First-principles data

La2RuSe (P4/mmm) by PBEsol -> ΔH<sub>f</sub> -0.91 eV per atom
ordered Cs<sub>0.5</sub>K<sub>0.5</sub>AgTe (No. 164) by HSE06 -> lattice parameter along the a axis 4.828 Å, c-axis lattice parameter 10.50 Å, crystal density 5.035 g cm⁻³, mean NN distance 3.132 Å